1. (101) surface of α-cristobalite SiO$_{2}$ with 4.9 Q³ silanols/nm², band of the O-H stretch of hydrogen-bonded OH bonded to Mo (one mode per cell) at the reacting site after the step O-MoCl3(OH)* + H2O → O-MoCl2(OH)2* + HCl (earlier: MoCl5 binds at O-H and loses Cl as HCl, then H2O replaces the grafted group's Cl with OH, releasing HCl), slab model with a cell area of 1.6 nm²: GGA-PBEsol (remark: not checked against measurements; the product may have lower forms) infrared intensity (per cell, field normal to the surface) 200 km/mol